| compound | system | method | remark | result |
|---|---|---|---|---|
| amorphous oxide of In and Ga in the atomic ratio 1:1 | O atom (of those within 4 Å) whose 1s level changes most at an O vacancy (charge +2) | r2SCAN | such values missed their lab check; a learned potential made the glass; some sites aren't minima in HSE06; some sites include a lasting rearrangement of the glass | average magnitude of C_Q = e²qQ/h for ¹⁷O across 38 sites 3.98 MHz; lowest absolute value of C_Q(¹⁷O) across 38 sites 1.54 MHz; 38-site maximum of the magnitude of C_Q = eQV_zz/h for O-17 6.94 MHz; 1σ spread in the magnitude of C_Q(¹⁷O) across 38 sites 1.57 MHz; average magnitude of C_Q = e²qQ/h for ¹⁷O over the 10 sites with a bonding environment of 2 In and 1 Ga 5.34 MHz; average magnitude of C_Q = e²qQ/h for ¹⁷O over the 3 sites with a bonding environment of 2 In and 2 Ga 2.77 MHz |
| reduced-density amorphous InGaZnO4 (ρ = 5.24 g cm⁻³) | O atom (of those within 4 Å) whose 1s level changes most at an O vacancy (charge +2) | HSE06 on r²SCAN geometries | such values missed their lab check; a learned potential made the glass; some sites aren't minima in HSE06; most sites include a lasting rearrangement of the glass | average magnitude of C_Q = e²qQ/h for ¹⁷O over the 4 sites with a bonding environment of 2 In and 1 Zn 4.90 MHz |
| amorphous oxide of In and Zn in the atomic ratio 1:3 | O atom (of those within 4 Å) whose 1s level changes most at an O vacancy holding one H (charge -1; with two electrons trapped on metals) | LAK on r²SCAN geometries | such values missed their lab check; a learned potential made the glass; most sites may ionize in a larger cell; some sites aren't minima in HSE06; some sites include a lasting rearrangement of the glass; most sites are probably less stable than at charge +1 | average magnitude of C_Q = e²qQ/h for ¹⁷O across 27 sites 3.25 MHz; lowest absolute value of C_Q(¹⁷O) across 27 sites 1.19 MHz; 27-site maximum of the magnitude of C_Q = eQV_zz/h for O-17 5.60 MHz; 1σ spread in the magnitude of C_Q(¹⁷O) across 27 sites 1.24 MHz; average magnitude of C_Q = e²qQ/h for ¹⁷O over the 3 sites with a bonding environment of 2 In and 2 Zn 1.81 MHz; average magnitude of C_Q = e²qQ/h for ¹⁷O over the 6 sites with a bonding environment of 1 In and 2 Zn 4.70 MHz |
| amorphous In-Ga-Zn oxide (In:Ga:Zn = 4:1:1) | O atom (of those within 4 Å) whose 1s level changes most at an O vacancy (charge +2) | HSE06 on r²SCAN geometries | such values missed their lab check; a learned potential made the glass; some sites include a lasting rearrangement of the glass | average magnitude of C_Q = e²qQ/h for ¹⁷O across 31 sites 3.86 MHz; lowest absolute value of C_Q(¹⁷O) across 31 sites 1.06 MHz; 31-site maximum of the magnitude of C_Q = eQV_zz/h for O-17 6.64 MHz; 1σ spread in the magnitude of C_Q(¹⁷O) across 31 sites 1.59 MHz; average magnitude of C_Q = e²qQ/h for ¹⁷O over the 5 sites with a bonding environment of 2 In and 1 Ga 5.41 MHz; average absolute quadrupolar coupling constant C_Q of O-17, 4 sites bonded to 2 In, 1 Ga and 1 Zn 2.99 MHz |
| amorphous In-Ga-Zn oxide (In:Ga:Zn = 1:3:2) | O atom (of those within 4 Å) whose 1s level changes most at an O vacancy (charge +2) | HSE06 on r²SCAN geometries | such values missed their lab check; a learned potential made the glass; some sites include a lasting rearrangement of the glass | average magnitude of C_Q = e²qQ/h for ¹⁷O across 33 sites 4.46 MHz; lowest absolute value of C_Q(¹⁷O) across 33 sites 1.90 MHz; 33-site maximum of the magnitude of C_Q = eQV_zz/h for O-17 7.25 MHz; 1σ spread in the magnitude of C_Q(¹⁷O) across 33 sites 1.41 MHz |
| amorphous oxide of Ga and Zn in the atomic ratio 1:1 | O atom (of those within 4 Å) whose 1s level changes most at an O vacancy (charge 0) | HSE06 on r²SCAN geometries | such values missed their lab check; a learned potential made the glass; some sites include a lasting rearrangement of the glass | average magnitude of C_Q = e²qQ/h for ¹⁷O across 32 sites 4.37 MHz; lowest absolute value of C_Q(¹⁷O) across 32 sites 1.39 MHz; 32-site maximum of the magnitude of C_Q = eQV_zz/h for O-17 6.54 MHz; 1σ spread in the magnitude of C_Q(¹⁷O) across 32 sites 1.50 MHz; average magnitude of C_Q = e²qQ/h for ¹⁷O over the 10 sites with a bonding environment of 2 Ga and 1 Zn 5.24 MHz; average magnitude of C_Q = e²qQ/h for ¹⁷O over the 6 sites with a bonding environment of 2 Ga and 2 Zn 2.40 MHz |
| amorphous In-Ga-Zn oxide (In:Ga:Zn = 1:3:6) | O atom (of those within 4 Å) whose 1s level changes most at an O vacancy (charge +2) | HSE06 on r²SCAN geometries | such values missed their lab check; a learned potential made the glass; some sites aren't minima in HSE06; most sites include a lasting rearrangement of the glass | average magnitude of C_Q = e²qQ/h for ¹⁷O over the 3 sites with a bonding environment of 1 Ga and 2 Zn 4.49 MHz; average magnitude of C_Q = e²qQ/h for ¹⁷O over the 6 sites with a bonding environment of 1 Ga and 3 Zn 2.60 MHz; average absolute quadrupolar coupling constant C_Q of O-17, 4 sites bonded to 1 In, 1 Ga and 1 Zn 4.88 MHz; average absolute quadrupolar coupling constant C_Q of O-17, 7 sites bonded to 1 In, 1 Ga and 2 Zn 2.71 MHz; average magnitude of C_Q = e²qQ/h for ¹⁷O over the 3 sites with a bonding environment of 1 In and 3 Zn 2.21 MHz; ¹⁷O quadrupole coupling constant magnitude C_Q averaged over the 3 sites where the ¹⁷O bonds to 4 Zn 2.54 MHz |
| amorphous In-Ga-Zn-O (In:Ga:Zn = 1:4:1) | O atom (of those within 4 Å) whose 1s level changes most at an O vacancy holding two H (charge 0) | r2SCAN | such values missed their lab check; a learned potential made the glass; some sites include a lasting rearrangement of the glass | average magnitude of C_Q = e²qQ/h for ¹⁷O across 8 sites 3.43 MHz; lowest absolute value of C_Q(¹⁷O) across 8 sites 1.15 MHz; 8-site maximum of the magnitude of C_Q = eQV_zz/h for O-17 6.31 MHz; 1σ spread in the magnitude of C_Q(¹⁷O) across 8 sites 1.60 MHz |
| amorphous oxide of Ga and Zn in the atomic ratio 2:1 | O atom (of those within 4 Å) whose 1s level changes most at interstitial H (charge -1) | HSE06 on r²SCAN geometries | such values missed their lab check; a learned potential made the glass; some sites include a lasting rearrangement of the glass; most sites probably have a lower form | ¹⁷O quadrupole coupling constant magnitude C_Q averaged over the 7 sites where the ¹⁷O bonds to 3 Ga 5.47 MHz; average magnitude of C_Q = e²qQ/h for ¹⁷O over the 4 sites with a bonding environment of 1 Ga and 2 Zn 4.72 MHz |